First-principles data

Q: What does LAK on r2SCAN geometries give for an O atom (bonded to 3 Ga; 3.56 Å from the defect) at an O vacancy holding one H (charge -1; as H on metal; the missing O was bonded to 1 In, 1 Ga and 2 Zn; nearest metals Ga at 1.2 Å, Ga at 1.7 Å, Ga at 2.8 Å, Zn at 3.0 Å and In at 3.3 Å) in a-InGaZnO4 obtained at a quenching rate of 3 K ps⁻¹ (remark: such values missed their lab check; a learned potential made the glass; it may ionize in a larger cell; metals trap two of the electrons, and in HSE06 such forms are almost never as stable as charge +1)?
A: The quadrupole coupling C_Q of ¹⁷O is 3.38 MHz.